Computed values

Crystal; Functional; Remark; Result
amorphous Ge27Si22Sb12Se39; r2SCAN+rVV10; "a learned potential made the glass; this method failed its lab check; its conductivities tend to be low"; "vibrational thermal conductivity at 100 K in the Allen–Feldman model 0.167 W/(m K); vibrational thermal conductivity at 150 K in the Allen–Feldman model 0.179 W/(m K); vibrational thermal conductivity at 200 K in the Allen–Feldman model 0.185 W/(m K); vibrational thermal conductivity at 250 K in the Allen–Feldman model 0.188 W/(m K); vibrational thermal conductivity at 400 K in the Allen–Feldman model 0.191 W/(m K); vibrational thermal conductivity at 500 K in the Allen–Feldman model 0.192 W/(m K)"
amorphous Si51H49 (at.%, 1.760 g/cm3); r2SCAN+rVV10; "a learned potential made the glass; this method failed its lab check; its conductivities tend to be low"; vibrational thermal conductivity at 600 K in the Allen–Feldman model 0.498 W/(m K)
amorphous (SnO2)0.708(Ga2O3)0.124(ZnO)0.169; r2SCAN+rVV10; "a learned potential made the glass; this method failed its lab check; its conductivities tend to be low"; vibrational thermal conductivity at 600 K in the Allen–Feldman model 0.952 W/(m K)
amorphous Ag19Se81; r2SCAN+rVV10; "a learned potential made the glass; this method failed its lab check; its conductivities tend to be low"; vibrational thermal conductivity at 600 K in the Allen–Feldman model 0.177 W/(m K)